The band of the O-H stretch of OH bonded to Si (2 modes per cell) at the reacting site before the step Hf-O-H* + ZrCl4 → Hf-O-ZrCl3* + HCl (earlier: HfCl4 binds at O-H and loses Cl as HCl, then H2O replaces the grafted group's Cl with OH, releasing HCl (three times)) on (101)-oriented alpha-cristobalite SiO<sub>2</sub> with 4.9 Q3 Si-OH surface sites per nm² (in-plane cell area of 1.6 nm²) was studied in DFT-PBEsol (remark: not checked against measurements; rough, from few k-points), where its infrared band strength per cell, summed over the two in-plane axes equals 550 km/mol. Within DFT-PBEsol, the band of the antisymmetric N-H stretch of weakly hydrogen-bonded NH2 bonded to Si (one mode per cell) at the reacting site after the step N-H* + SiMe3(NMe2) → N-SiMe3* + HNMe2 on fully passivated Si(100)-2×1 with one NH<sub>2</sub> on each dimer atom along one side of the row and one H on each along the other (in-plane cell area of 1.2 nm²) (remark: not checked against measurements; the product may have lower forms) is found to have an infrared intensity per cell for polarization perpendicular to the surface of 5.2 km/mol. The band of the scissor of NH2 bonded to Si (2 modes per cell) at the reacting site before the step N-H* + SiMe2(NMe2)2 → N-SiMe2(NMe2)* + HNMe2 on β-Si3N4(0001) with 6.0 NH2 and 6.0 NH per nm² (1.5 nm² cell) was studied in DFT-PBEsol (remark: not checked against measurements; rough, from few k-points), where its infrared band strength per cell, summed over the two in-plane axes equals 14 km/mol. The band of the antisymmetric deformation of CH3 bonded to O (mixed with the antisymmetric deformation of CH3 bonded to C; 2 modes per cell) at the reacting site after the step O-H* + Hf(MeCp)2Me(OMe) → O-Hf(MeCp)2(OMe)* + CH4 on hydroxylated α-Al2O3(0001), with 15.3 bridging OH per nm² (1.4 nm² cell) was studied in rev-vdW-DF2 (remark: not checked against measurements; the product may have lower forms), where its infrared intensity per cell for polarization perpendicular to the surface equals 3.2 km/mol.